Computed values

wurtzite ZnO, Fe in an interstitial position (Feᵢ), charge state +2, 4 unpaired electrons by r2SCAN -> on-site force constant of Fe (softest direction) 8.2 eV/Å², on-site force constant of Fe (intermediate direction) 9.3 eV/Å², on-site force constant of Fe (stiffest direction) 18.0 eV/Å²